Simulation summary

Task: estimate the HSE06 result for Fe substituting for Pd in Pd2AgZn in Fm-3m (1 in 16).
Answer: substitution energy 1.51 eV

Q: What does PET-MAD-S 1.6 (machine-learned potential) give for Al1 Ca6 Ga2 La3 N3 in C2/m?
A: The formation energy is -0.85 eV/atom.

Q: What does HSE06 give for Bi1 O6 Sc1 Zn2 in R3 (remark: doubtful)?
A: The calculated widest gap near the Fermi level is 3.134 eV.

Task: estimate the r²SCAN+D3(BJ) result for the neutral point defect V_S in Hf3 S1 Se3 Te2 in P3m1 (supercell of 36 atoms).
Answer: density of states within about 0.4 eV of the Fermi level 0.281 states/eV per atom

Task: estimate the PBEsol result for Mg4Zr4Pd3AuIn4 in P-43m.
Answer: energy of mixing from MgZrPdIn and MgZrAuIn in the F-43m structure -2.859 meV/atom

Task: estimate the PBEsol result for the point defect Al_Zn (3-fold site) in Si1 Y2 Zn5 in P21/m (substitution level 1/20).
Answer: substitution energy -0.18 eV

Q: What does AM05 give for the neutral point defect Ca_i in Ca4 S1 Sb2 in I-42d (supercell of 28 atoms)?
A: The largest spin moment on one atom is 0.001 μB.

Task: estimate the PBEsol+DMFT result for the neutral point defect Sn_Nb (next to 6 Sn and 8 V) in Nb3 Sn2 V4 in P-3m1 (supercell of 36 atoms).
Answer: largest lasting moment of a d shell in the paramagnet 0.571 μB and largest instantaneous moment of a d shell 2.034 μB

Q: What does HSEsol give for the (010) surface of Fe2Pd7 in Fmmm (11.3 Å film)?
A: The work function is 4.77 eV.

Task: estimate the PBEsol result for Al3 Cu1 Ge2 Mg3 in P-62m.
Answer: elastic constant C33 141.1 GPa, elastic constant C44 37.58 GPa, Poisson's ratio (Hill average) 0.255, longitudinal speed of sound in a polycrystal 5.839 km/s, transverse speed of sound in a polycrystal 3.350 km/s and elastic Debye temperature 428.9 K

Q: What does PBEsol give for the neutral point defect V_Ge in Ge1 La1 Mn1 in P4/nmm (supercell of 24 atoms)?
A: The density of states within about 0.4 eV of the Fermi level is 1.003 states/eV per atom, the spin polarisation near the Fermi level is -38.93 %, the net spin moment of the cell is 15.89 μB and the largest spin moment on one atom is 2.339 μB.

Task: estimate the HSE03 result for the (110) surface of ScTi4In5 in P4/mmm (8.5 Å film).
Answer: density of states within about 0.2 eV of the Fermi level 0.379 states/eV per atom

Task: estimate the HSE06 result for the (10-10) surface of Hf2GaN in P63/mmc (8.3 Å film).
Answer: work function 3.98 eV

Q: What does HSE06 give for the point defect Cl_Te (next to 1 Hg and 3 Zn) in Be1 Hg3 Te6 Zn2 in Cm (substitution level 1/18) (remark: doubtful)?
A: The substitution energy is 0.64 eV.

Task: estimate the r²SCAN+rVV10 result for Ta-site vanadium in L12 TaCo3 in Pm-3m (substitution level 1/8).
Answer: density of states within about 0.4 eV of the Fermi level 0.810 states/eV per atom

Task: estimate the r2SCAN result for the neutral point defect V_P (site 1 of 4) in Ga6 In1 P7 in Imm2 (supercell of 28 atoms).
Answer: mean outward shift of the defect site's first shell of neighbours -0.172 Å and largest shift of a host atom 0.436 Å

Task: estimate the HSE06 result for Mn2 O6 Sn1 Zn1 in R3 (remark: doubtful).
Answer: calculated widest gap near the Fermi level 1.131 eV

Q: What does r²SCAN+D3(BJ)-ATM give for the (100) surface of Ca3PdZn8 in C2/m (4.4 Å film)?
A: The work function is 3.35 eV.

Task: estimate the PBEsol result for Co6 Hf1 Zn5 (0 1 0) in Cmmm (6.1-Å-thick slab).
Answer: magnetic moment 0.30 μB/atom

Q: What does PET-OMAD-S (machine-learned potential) give for Sb1 Se4 Sn2 in Fdd2?
A: The bulk modulus is 45 GPa.

Task: estimate the HSE06 result for the neutral point defect V_Ba (4-fold site) in Ba8 Pt5 in Amm2 (supercell of 26 atoms).
Answer: density of states within about 0.4 eV of the Fermi level 0.515 states/eV per atom

Task: estimate the r2SCAN result for the point defect In_Ge in B2 Ca1 Ge1 O6 in R-3 (substitution level 1/4).
Answer: substitution energy 2.49 eV

Q: What does HSE06 give for an isolated sheet of germanium diarsenide?
A: The ionization potential is 5.62 eV.

Q: What does BEEF-vdW give for BaIr2As2 in I4/mmm?
A: The density of states within about 0.2 eV of the Fermi level is 0.558 states/eV per atom.

Q: What does SevenNet-l3i5 (machine-learned potential) give for Al1 Co8 (1 0 1) in I4/mmm (9.4-Å-thick slab)?
A: The surface energy is 2.39 J/m2.

Q: What does LDA give for the point defect In_Sn (site 4 of 6) in Au2 Ni1 Pd6 Sn6 in P3m1 (substitution level 1/18)?
A: The density of states within about 0.4 eV of the Fermi level is 0.424 states/eV per atom.

Q: What does r2SCAN give for Al1 O6 Sc1 Y2 (0 1 0) in P21/c (5.5-Å-thick slab)?
A: The calculated band gap is 3.73 eV.

Task: estimate the SG4 result for La3CoAl3Sn2 in P31m.
Answer: density of states within about 0.4 eV of the Fermi level 0.567 states/eV per atom

Task: estimate the MS-B86bl result for Ir1 Pd3 (1 0 0) in I4/mmm (7.8-Å-thick slab) (remark: doubtful: it includes the strain energy of another functional's geometry).
Answer: surface energy 1.95 J/m2

Task: estimate the MACE-MPA-0 (machine-learned potential) result for scheelite-type barium molybdate (0 0 1) (9.5-Å-thick slab).
Answer: surface energy 0.39 J/m2

Q: What does r²SCAN+SOC give for Ga3 Rh1 Sr1 (1 0 0) in I4mm (10.8-Å-thick slab)?
A: The density of states within about 0.2 eV of the Fermi level is 0.496 states/eV per atom.

Task: estimate the HSE06 result for Cu4 Mo1 Pt5 (1 0 1) in P4/mmm (5.4-Å-thick slab).
Answer: density of states within about 0.2 eV of the Fermi level 0.460 states/eV per atom